Simulation summary

pristine NiSi(010) in the Pnma setting with b as the smallest lattice parameter, surface Ni atom (bonded to 4 Si, and to N and Co of the adsorbate; level with the adsorbate-free surface's top heavy atom) beside intact adsorbed Co(CO)3(NO), coverage 0.89 per nm² | PBEsol ΔSCF on r²SCAN+rVV10 geometries (remark: its lab check passed, but had no case like this; the thin slab distorts; the surface is metastable, as it has a lower form; partly dissociated, with a bond stretched by over 18%; its calibration, in a metal, may not carry over; a bond of the surface opens) | core-level Ni 2p3/2 binding energy (from the Fermi level, calibrated to one measured line): 853.08 eV
clean NiAl(110) slab, surface Ni atom (bonded to 6 Al and 4 Ni, and to Ta of the adsorbate; 0.1 Å below the adsorbate-free surface's top heavy atom) beside intact adsorbed TaCl5, coverage 1.08 per nm² | PBEsol ΔSCF on r²SCAN+rVV10 geometries (remark: its lab check passed, but had no case like this) | core-level Ni 2p3/2 binding energy (from the Fermi level, calibrated to one measured line): 853.33 eV | core-level Ni 2p3/2 binding-energy shift (relative to the substrate's own line): 0.46 eV